DFT results

We ran r²SCAN+rVV10 on the band of the bend of OH bonded to Mo (one mode per cell) at the reacting site after the step O-MoCl4* + H2O + H2O → O-MoCl3(OH)* + HCl + H2O (earlier: MoCl5 binds at O-H and loses Cl as HCl) on α-cristobalite SiO2(101) with 4.9 single silanols per nm² (1.6 nm² cell) (remark: not checked against measurements; the product may have lower forms) and found that its infrared intensity (per cell, field normal to the surface) is 32 km/mol.
When the band of the rock of CH2 bonded to C and N (mixed with the rock of CH3 bonded to C; 3 modes per cell) at the reacting site after the step Si-H* + Hf(NEtMe)4 → Si-Hf(NEtMe)3* + HNEtMe on Si(111) with a full monolayer of H in on-top sites (cell covering 1.2 square nanometres) is calculated with rev-vdW-DF2 (remark: not checked against measurements; the product may have lower forms), the infrared intensity (per cell, field normal to the surface) is 0.2 km/mol.